- Ga2Au2Sr (P4/nmm, tetragonal), neutral v_Au center (4-fold site), 30-atom supercell, referenced to the pure elements: HSE (remark: doubtful: it includes the strain energy of another functional's geometry) formation energy 1.07 eV
- In4TeSe2S (Pm, monoclinic), neutral O_i center, 32-atom supercell, referenced to the pure elements: r2SCAN+D3(BJ)-ATM formation energy -1.75 eV
- Pt3SnSe8 (C2/m, monoclinic), neutral Pt_i center, 24-atom supercell, referenced to the pure elements: HSE (remark: doubtful: it includes the strain energy of another functional's geometry) formation energy 0.98 eV
- TiVO3 (R32), neutral Ti-on-V antisite, 40-atom cell, from the pure elements: HSE (remark: doubtful: it includes the strain energy of another functional's geometry) formation energy -0.20 eV
- PdRb2Cl3I (Amm2, orthorhombic), neutral Rb_i center, 28-atom supercell, referenced to the pure elements: GGA-PBEsol formation energy -1.62 eV
- MoW6Ta5 (Immm, orthorhombic), neutral Ta_W center (next to 1 Mo and 7 Ta), 24-atom supercell, referenced to the pure elements: HSE (remark: doubtful: it includes the strain energy of another functional's geometry) formation energy 0.19 eV
- GaAg3Y4 (R-3m, rhombohedral), neutral Ag_Y center (next to 5 Ag and 3 Ga), 32-atom supercell, referenced to the pure elements: r2SCAN+D3(BJ) formation energy 1.27 eV
- hexagonal CdTe, neutral Te_Cd center, 36-atom cell, Te-rich growth conditions: GGA-PBEsol formation energy 1.53 eV
- Ga4B3As7 (Cm, monoclinic), neutral v_As center (site 6 of 7), 42-atom supercell, referenced to the pure elements: r2SCAN+D3(BJ)-ATM (remark: doubtful: it includes the strain energy of another functional's geometry) formation energy 2.55 eV
- Zn4HgS5 (I-4, tetragonal), neutral H_i center, 30-atom supercell, referenced to the pure elements: TM (remark: doubtful: it includes the strain energy of another functional's geometry) formation energy 1.81 eV
- AlV4MgC2 (P-6m2, hexagonal), neutral Va_C center, 32-atom supercell, referenced to the pure elements: GGA-PBEsol formation energy 3.03 eV
- Sn2Ge3C (Cm, monoclinic), neutral v_Ge center (next to 1 C), 30-atom supercell, referenced to the pure elements: SOGGA (remark: doubtful: it includes the strain energy of another functional's geometry) formation energy 0.55 eV